Simulation summary

Within r2SCAN+rVV10 with HSE06 band edges, P4/mbm Nb3Si2(100) on P63mc AlN(10-10) (remark: this method failed a lab check: a barrier's change between two metals on one substrate) is found to have an n-type Schottky barrier of 2.44 eV and a p-type Schottky barrier of 3.20 eV.
Within r2SCAN+rVV10, V(100) (Im-3m) on a BaZrO₃(100) (Pm-3m) substrate (remark: this method failed a lab check: work of separation) is found to have an ideal work of separation (W_sep) of 2.95 J m⁻².
Within r2SCAN+rVV10 with HSE06 band edges, ZnS(110) (F-43m)/Ca₂GeO₄(010) (Pnma) is found to have a band offset VBM(ZnS) − VBM(Ca₂GeO₄) of 1.80 eV and a band offset CBM(ZnS) − CBM(Ca₂GeO₄) of -0.247 eV.
Within DFT-PBEsol, MgHf2Ti2Hg4B4 (P-3m1) is found to have a magnetic moment per atom of 0.0 μ_B/atom.
CuLu₆Sn₂ (P-62m, hexagonal) was studied in r2SCAN+rVV10, where its crystal density equals 9.96 g/cm³, its energy above the lowest-energy combination of other phases equals 45 meV atom⁻¹, its E_coh equals 4.77 eV/atom and its DOS(E_F) equals 0.49 per eV per atom.
Pu2C3-type C₃Y₂ was studied in DFT-r2SCAN, where its V/N equals 14 Å³/atom.
Y₂C(0001) (R-3m) on a Mg(0001) (P6₃/mmc) substrate was studied in r2SCAN+rVV10, where its ideal work of separation (W_sep) equals 1.70 J m⁻², its shortest nearest-neighbour distance across the interface equals 3.22 Å and its contact potential difference (CPD) equals 0.108 eV.
Within r2SCAN+rVV10, P63/mmc Ru(0001) on Fd-3m HfMo2(111) is found to have an ideal work of separation (W_sep) of 5.48 J m⁻², a shortest nearest-neighbour distance across the interface of 2.66 Å and a contact potential difference (CPD) of 0.411 eV.